DFT results

1. Au3Ag4 in Immm, +1.2% uniaxial strain along [010]: r2SCAN meta-GGA (remark: without LO-TO splitting) ω_max(Γ) 148 1/cm
2. CuGaW2O6 in R3, +1.6% biaxial strain in the (0001) plane: HISS theoretical E_gap 0.00 eV